- NaSrP (P-62m): the RPA on a second structure type (on r2SCAN's orbitals) relative energy ΔE of the half-Heusler structure (RPA) 21 meV per atom, unsigned energy difference vs. the MgAgAs-type half-Heusler structure (RPA) 21 meV per atom